We ran MS-B86bl on tetragonal TaNbCo3Al3 intermetallic in P4mm (+2% (001) biaxial strain) and found that its calculated energy band gap is 0.0 eV.